Within isotropic Eliashberg theory in PBEsol, In3S4 (R-3m) is found to have a superconducting temperature by isotropic Eliashberg theory of 1.3 K.

K3Li2AlGe2S8 (P1) was studied in HSE06, where its calculated band gap equals 4.14 eV.

Sr2Sb2O7 (Fd-3m) was studied in HSE06, where its calculated band gap equals 0.10 eV. When Sr2Sb2O7 (weberite, Imma) is measured, the band gap is 4.0 eV.

Within HSE06, Ga2Al2Hf3Sn2O16 (C2/m) is found to have a calculated band gap of 4.79 eV.